Computed values

Ag4 Al1 (I4/m, No. 87), (110) surface, slab thickness = 9.0 Å
functional: HISS
remark: doubtful: it includes the strain energy of another functional's geometry
γ$_{surf}$: 1.07 J m⁻²

Ca1 Ir1 Pt1 Sn4 Sr1 (Amm2, No. 38)
functional: r2SCAN meta-GGA
mean density of states in a window of roughly ±0.4 eV centred on E$_F$: 0.358 states/eV per atom
Hill shear modulus: 33.96 GPa
modulus of elasticity (Hill average): 87.48 GPa
mixing energy relative to Sr$_2$IrPtSn$_4$ and Ca$_2$IrPtSn$_4$ in the Amm2 structure: 3.915 meV atom⁻¹
polycrystalline Poisson's ratio ν (Hill average): 0.288
longitudinal wave velocity of the polycrystalline aggregate: 3.623 km/s

Fe7 Si1 (I4/mmm, No. 139)
functional: PET-OMat-S (machine-learned potential)
softest optical mode frequency at q = 0 (negative if unstable): 168.6 cm-1

Ta3W, (110) film, about 9 Å thick
functional: HISS
theoretical electronic band gap: 0.00 eV

C6 Ge1 Si5 Sn2 (Cm, No. 8)
functional: r2SCAN+rVV10+SOC
mean density of states in a window of roughly ±0.4 eV centred on E$_F$: 0.090 states/eV per atom

hawleyite (cadmium monosulfide)
functional: DFT-LDA
remark: doubtful
mean electronic dielectric constant ε$_∞$: 6.854
directionally averaged long-wavelength refractive index: 2.618
observed: electronic permittivity = 5.27 (zincblende), refractive index = 2.5 (hawleyite, at 589 nm)

magnesium aluminium oxide (MgAl$_2$O$_4$) (Cmcm, No. 63)
functional: DD-RSH-CAM
theoretical largest gap near E$_F$: 9.336 eV
theoretical HOMO-LUMO energy gap ΔE$_{HL}$: 9.336 eV

Ca1 Cu2 O4 (Pmna, No. 53)
functional: SevenNet-0+D3(BJ) (machine-learned potential)
B$_0$: 79 GPa

La3BiSe2 (P-3m1), (10-10) surface, 7.6 Å film
functional: r2SCAN+D3(BJ)-ATM
CBM depth below vacuum: 2.94 eV

wurtzite InP (P63mc), Hg substituting for In, 1 in 24
functional: DFT (PBEsol)
remark: doubtful
ΔE$_{sub}$: 1.30 eV

Cu2 Sn1 Zr1 (P6$_3$/mmc, No. 194), (10-10) surface, slab thickness = 7.4 Å
functional: HSE12s
electron work function: 3.33 eV

P1 Pd1 Ru1 (F-43m, No. 216), gold on the palladium site (Au$_{Pd}$), substitution level 1/8
functional: r2SCAN meta-GGA
mean density of states in a window of roughly ±0.4 eV centred on E$_F$: 0.390 states/eV per atom

Bi2 Pd1 (Fm-3m, No. 225), neutral vacancy on the palladium sublattice (V$_{Pd}$), 24-atom host supercell, Pd-rich regime
functional: optB88-vdW
formation energy E$_f$: 0.83 eV

Ba1 Bi2 S6 (C2/m, No. 12)
functional: DFT (PBEsol)
V/N: 29.2 A^3/atom

In3 Mg1 Sr1 (I-4m2, No. 119), (100) surface, slab thickness = 4.7 Å
functional: HSE06 hybrid DFT
theoretical electronic band gap: 0.00 eV

Bi2 Br5 I1 (P1, No. 1)
functional: PBEsol+D3
remark: doubtful
directionally averaged hole effective mass (harmonic mean): 1.512 m_e